{"formula": "ZnSnO3", "sg": "Pnc2", "xc": "rigid-ion Morse (force field)", "G_VRH [GPa]": 77.43, "Young's modulus (Voigt–Reuss–Hill average) [GPa]": 199.5, "Voigt-Reuss-Hill Poisson ratio ν_VRH": 0.288, "longitudinal acoustic velocity (polycrystalline average) [km/s]": 6.064, "polycrystalline transverse sound velocity [km/s]": 3.307, "Debye temperature (elastic) [K]": 495.5}
{"formula": "Al2AuZr2", "sg": "P4/mbm, No. 127", "xc": "PET-OMat-S (machine-learned potential)", "G_VRH [GPa]": 77.34, "Young's modulus (Voigt–Reuss–Hill average) [GPa]": 188.0, "c11 [GPa]": 201.8, "c12 [GPa]": 77.20, "c13 [GPa]": 66.94, "c33 [GPa]": 170.4}
{"formula": "InY2La", "sg": "I-4m2, No. 119", "xc": "MACE-MPA-0 (machine-learned potential)", "G_VRH [GPa]": 25.50, "Young's modulus (Voigt–Reuss–Hill average) [GPa]": 63.56, "c11 [GPa]": 62.14, "c12 [GPa]": 33.23, "c13 [GPa]": 27.48, "c33 [GPa]": 75.62}
{"formula": "Sc3Y5C2N2S4", "sg": "Cm, No. 8", "xc": "PET-OMat-S (machine-learned potential)", "G_VRH [GPa]": 78.74, "Young's modulus (Voigt–Reuss–Hill average) [GPa]": 192.0, "maximum phonon frequency at Γ (simulation cell) [cm-1]": 506.6, "excess enthalpy over a mechanical mixture of P2/m Y4CNS2 and P2/m Sc4CNS2 [meV atom⁻¹]": 29.15, "Voigt-Reuss-Hill Poisson ratio ν_VRH": 0.219, "longitudinal acoustic velocity (polycrystalline average) [km/s]": 6.889}
{"formula": "HgTi2Br4", "sg": "C2/m, No. 12", "xc": "DFT-r2SCAN", "G_VRH [GPa]": 9.04, "Young's modulus (Voigt–Reuss–Hill average) [GPa]": 22.42, "Voigt-Reuss-Hill Poisson ratio ν_VRH": 0.240, "longitudinal acoustic velocity (polycrystalline average) [km/s]": 2.309, "polycrystalline transverse sound velocity [km/s]": 1.350}
{"formula": "SnLa3Sb2", "sg": "Immm, No. 71", "xc": "PET-MAD-S 1.6 (machine-learned potential)", "G_VRH [GPa]": 22.35, "Young's modulus (Voigt–Reuss–Hill average) [GPa]": 57.51, "Voigt-Reuss-Hill Poisson ratio ν_VRH": 0.287, "longitudinal acoustic velocity (polycrystalline average) [km/s]": 3.501, "polycrystalline transverse sound velocity [km/s]": 1.914, "Debye temperature (elastic) [K]": 193.6}
{"formula": "La2PtPd2", "sg": "Immm", "xc": "MACE-MPA-0 (machine-learned potential)", "G_VRH [GPa]": 22.58, "Young's modulus (Voigt–Reuss–Hill average) [GPa]": 61.44, "Voigt-Reuss-Hill Poisson ratio ν_VRH": 0.361, "longitudinal acoustic velocity (polycrystalline average) [km/s]": 3.263, "polycrystalline transverse sound velocity [km/s]": 1.523, "Debye temperature (elastic) [K]": 178.5}
{"formula": "Au4Nb", "sg": "I4/m, No. 87", "xc": "SevenNet-l3i5 (machine-learned potential)", "G_VRH [GPa]": 15.26, "Young's modulus (Voigt–Reuss–Hill average) [GPa]": 44.27, "c11 [GPa]": 177.8, "c12 [GPa]": 132.7, "c13 [GPa]": 137.6, "c33 [GPa]": 173.4}
{"formula": "Ga4InAs2Sb3", "sg": "I-4m2, No. 119", "xc": "DFT-PBEsol", "G_VRH [GPa]": 29.23, "Young's modulus (Voigt–Reuss–Hill average) [GPa]": 74.37, "c11 [GPa]": 95.98, "c12 [GPa]": 26.76, "c13 [GPa]": 40.29, "c33 [GPa]": 83.29}
{"formula": "MoNiCu", "sg": "P-6m2", "xc": "SevenNet-0 (machine-learned potential)", "G_VRH [GPa]": 60.61, "Young's modulus (Voigt–Reuss–Hill average) [GPa]": 165.8, "c11 [GPa]": 269.2, "c12 [GPa]": 155.9, "c13 [GPa]": 157.2, "c33 [GPa]": 446.7}
{"formula": "Zn4CdSe4Te", "sg": "I-4m2, No. 119", "xc": "Stillinger-Weber (force field)", "G_VRH [GPa]": 30.34, "Young's modulus (Voigt–Reuss–Hill average) [GPa]": 79.13, "c11 [GPa]": 121.4, "c12 [GPa]": 39.05, "c13 [GPa]": 48.57, "c33 [GPa]": 93.25}
{"formula": "HfSi2C3", "sg": "Imm2", "xc": "DFT-HSE06", "G_VRH [GPa]": 79.82, "Young's modulus (Voigt–Reuss–Hill average) [GPa]": 211.1, "Voigt-Reuss-Hill Poisson ratio ν_VRH": 0.322, "longitudinal acoustic velocity (polycrystalline average) [km/s]": 6.963, "polycrystalline transverse sound velocity [km/s]": 3.565, "Debye temperature (elastic) [K]": 520.4}
{"formula": "Hf2Ir2CoNiAlGa", "sg": "I212121", "xc": "MACE-MPA-0 (machine-learned potential)", "remark": "doubtful: it relaxed to a cell whose proportions differ from the given one's by over 8%", "G_VRH [GPa]": 39.18, "Young's modulus (Voigt–Reuss–Hill average) [GPa]": 110.3, "maximum phonon frequency at Γ (simulation cell) [cm-1]": 305.6, "Voigt-Reuss-Hill Poisson ratio ν_VRH": 0.407, "longitudinal acoustic velocity (polycrystalline average) [km/s]": 4.358, "polycrystalline transverse sound velocity [km/s]": 1.723}
{"formula": "Hf4O", "sg": "Fdd2, No. 43", "xc": "MACE-MPA-0 (machine-learned potential)", "G_VRH [GPa]": 55.05, "Young's modulus (Voigt–Reuss–Hill average) [GPa]": 147.6, "Voigt-Reuss-Hill Poisson ratio ν_VRH": 0.341, "longitudinal acoustic velocity (polycrystalline average) [km/s]": 4.161, "polycrystalline transverse sound velocity [km/s]": 2.045, "Debye temperature (elastic) [K]": 258.9}
{"formula": "Cd3ZnS2Te2", "sg": "P3m1", "xc": "Stillinger-Weber (force field)", "G_VRH [GPa]": 27.50, "Young's modulus (Voigt–Reuss–Hill average) [GPa]": 70.46, "c11 [GPa]": 87.98, "c12 [GPa]": 34.50, "c13 [GPa]": 34.54, "c33 [GPa]": 100.5}
{"formula": "Zn4RuSc2", "sg": "P4/nmm, No. 129", "xc": "PET-OMat-S (machine-learned potential)", "G_VRH [GPa]": 50.84, "Young's modulus (Voigt–Reuss–Hill average) [GPa]": 129.9, "c11 [GPa]": 157.8, "c12 [GPa]": 77.71, "c13 [GPa]": 60.67, "c33 [GPa]": 164.5}
{"formula": "AgRh3Ni3Pt2", "sg": "Cm", "xc": "PET-OMat-S (machine-learned potential)", "G_VRH [GPa]": 72.15, "Young's modulus (Voigt–Reuss–Hill average) [GPa]": 191.7, "maximum phonon frequency at Γ (simulation cell) [cm-1]": 217.2, "excess enthalpy over a mechanical mixture of Fmm2 AgRh3Pt5 and Fmm2 AgRh3Ni5 [meV atom⁻¹]": -16.12, "Voigt-Reuss-Hill Poisson ratio ν_VRH": 0.328, "longitudinal acoustic velocity (polycrystalline average) [km/s]": 4.642}
{"formula": "Rb4SeTe", "sg": "R-3m, No. 166", "xc": "DFT-r2SCAN", "G_VRH [GPa]": 5.84, "Young's modulus (Voigt–Reuss–Hill average) [GPa]": 15.36, "c11 [GPa]": 21.06, "c12 [GPa]": 9.93, "c13 [GPa]": 10.25, "c33 [GPa]": 21.53}
{"formula": "Ni5FeMn4", "sg": "C2/m, No. 12", "xc": "MEAM (force field)", "G_VRH [GPa]": 32.91, "Young's modulus (Voigt–Reuss–Hill average) [GPa]": 92.07, "Voigt-Reuss-Hill Poisson ratio ν_VRH": 0.399, "longitudinal acoustic velocity (polycrystalline average) [km/s]": 4.942, "polycrystalline transverse sound velocity [km/s]": 2.027, "Debye temperature (elastic) [K]": 300.1}
{"formula": "CoLiNa2H6", "sg": "Fm-3m, No. 225", "xc": "SevenNet-l3i5 (machine-learned potential)", "G_VRH [GPa]": 35.69, "Young's modulus (Voigt–Reuss–Hill average) [GPa]": 89.26, "c11 [GPa]": 115.6, "c12 [GPa]": 31.70, "c44 [GPa]": 32.04, "Voigt-Reuss-Hill Poisson ratio ν_VRH": 0.251}
{"formula": "HfSe5", "sg": "Cmcm, No. 63", "xc": "rVV10", "G_VRH [GPa]": 10.97, "Young's modulus (Voigt–Reuss–Hill average) [GPa]": 29.38, "maximum phonon frequency at Γ (simulation cell) [cm-1]": 272.1, "Voigt-Reuss-Hill Poisson ratio ν_VRH": 0.339}
{"formula": "Cr2TiHf2N5", "sg": "Imm2", "xc": "SevenNet-0 (machine-learned potential)", "G_VRH [GPa]": 73.27, "Young's modulus (Voigt–Reuss–Hill average) [GPa]": 199.8, "Voigt-Reuss-Hill Poisson ratio ν_VRH": 0.363, "longitudinal acoustic velocity (polycrystalline average) [km/s]": 6.035, "polycrystalline transverse sound velocity [km/s]": 2.798, "Debye temperature (elastic) [K]": 431.6}
{"formula": "W2SiC", "sg": "Pmm2, No. 25", "xc": "PET-MAD-S 1.6 (machine-learned potential)", "G_VRH [GPa]": 99.97, "Young's modulus (Voigt–Reuss–Hill average) [GPa]": 266.7, "Voigt-Reuss-Hill Poisson ratio ν_VRH": 0.334, "longitudinal acoustic velocity (polycrystalline average) [km/s]": 5.553, "polycrystalline transverse sound velocity [km/s]": 2.773, "Debye temperature (elastic) [K]": 393.7}
{"formula": "AlAgYLa", "sg": "P4mm, No. 99", "xc": "SevenNet-0 (machine-learned potential)", "G_VRH [GPa]": 11.49, "Young's modulus (Voigt–Reuss–Hill average) [GPa]": 32.03, "c11 [GPa]": 56.68, "c12 [GPa]": 42.60, "c13 [GPa]": 48.78, "c33 [GPa]": 65.08}